At the vdW-DF-cx level, TlAc2I2 (P-3m1) shows a net magnetic moment μ of 0.0 μ_B/atom.
According to r2SCAN+U, Mn2SbO6 (Cm) has a net magnetic moment μ of 0.8 μ_B/atom.
According to HSE06+D3, Li3Bi (Fm-3m) has a net magnetic moment μ of 0.0 μ_B/atom.
At the r2SCAN level, NaVN2 (P41212) shows a net magnetic moment μ of 0.0 μ_B/atom.
According to r2SCAN, ThCu2Ge2 (I4/mmm) has a net magnetic moment μ of 0.0 μ_B/atom.
At the r2SCAN+rVV10 level, InCrO4Cl (C2/m) shows a net magnetic moment μ of 0.0 μ_B/atom.
At the r2SCAN level, Ir5In2GeB2 (P4/mbm) shows a net magnetic moment μ of 0.0 μ_B/atom.
According to r2SCAN, K8Sb2O9 (C2/m) has a net magnetic moment μ of 0.0 μ_B/atom.